First-principles data

LiSnSbSe3 (P21/c) by r²SCAN+rVV10 -> crystal density 5.32 g/cc, decomposition energy (negative if stable) 25 meV/atom, cohesion energy 3.28 eV per atom